Computed values

Crystal  Space group  System  Theory  Relative volume variation [%]
LaZr2Ir2  I4/mmm, No. 139  at p = 3 GPa  DFT-r2SCAN  -2.149